DFT results

PBEsol ΔSCF on r²SCAN+rVV10 geometries gives a surface Al atom (bonded to 3 O, and to F of the adsorbate; 0.7 Å above the adsorbate-free surface's top heavy atom; one of 2 alike) beside reacted MoF6 (split into F4Mo (on Al and O) and 2 × F (on Al)) on bare α-Al2O3(0001) (coverage 0.73 per nm²) (remark: its lab check passed, but had no case like this; other products may be lower) an Al 2p3/2 binding energy shift relative to the substrate peak of 0.25 eV.